When the reaction Ir(C2H4)2(Cp)* + O* → Ir(cyclo[CCHCHCHCH])(C2H4)2* + OH* on Ir(211) is calculated with rev-vdW-DF2 (remark: this method missed its lab check; an adsorbate's ring lies on the surface, and has nearly left its metal; the barrier may be too low, as DFT didn't follow the whole path; the barrier may be far too high, as the path may not begin at the reactant's lowest pose), the activation barrier from reactants adsorbed at infinite separation is 2.03 eV.